First-principles data

At the r2SCAN level, Si_Ti at the Σ5 (210)[001] symmetrical tilt grain boundary in B1 TiN (substituted for Ti where the boundary is most open, one solute atom per 0.80 nm² of grain boundary) (remark: not checked against measurements) shows a segregation energy from a substitutional site in bulk TiN (negative if bound) of -0.32 eV.